First-principles data

* Al3PAsSb (P3m1): GGA-PBEsol E_form -0.32 eV/atom
* Cd3Zn2Se3STe (Cm): r2SCAN meta-GGA E_form -0.74 eV/atom